First-principles data

compound & space group & method & magnetization M [μB/atom] \\
\hline
Sr2CoMoO6 & C2/m & r2SCAN+U & 0.00 \\
Gd$_{3}$TaO$_{7}$ & Pnma, #62 & r2SCAN & 0.00 \\
Rb$_{2}$CoSe$_{2}$ & Ibam, #72 & r2SCAN+rVV10 & 0.00 \\
LaMoO$_{4}$ & C2/c, #15 & r2SCAN+U & 0.00 \\
Ba$_{7}$CaIr$_{2}$O$_{12}$ & R32, #155 & r2SCAN & 0.09 \\
Sr$_{2}$CoO$_{4}$ & I4/mmm, #139 & r2SCAN & 0.29 \\
MgCoCr$_{4}$O$_{8}$ & I-4m2, #119 & r2SCAN+U & 0.00 \\
Eu$_{2}$FeH$_{6}$ & Fm-3m, #225 & r2SCAN & 1.56 \\
PtCrTaO$_{6}$ & P4$_{2}$nm, #102 & r2SCAN+U & 0.00 \\
Cr2(CN2)3 & R-3c & r2SCAN & 0.55 \\
CrP$_{2}$Se$_{6}$ & R3, #146 & r2SCAN+rVV10 & 0.22 \\
Ce2SeF4 & R-3m & r2SCAN+U & 0.00 \\
CeCuS$_{2}$ & P2$_{1}$/c, #14 & r2SCAN & 0.25 \\
MnGe$_{2}$Se$_{4}$ & R-3m, #166 & r2SCAN+rVV10 & 0.00 \\
V5S6 & P-31c & r2SCAN & 0.18 \\
ZrVGe & I4/mmm & r2SCAN & 0.00 \\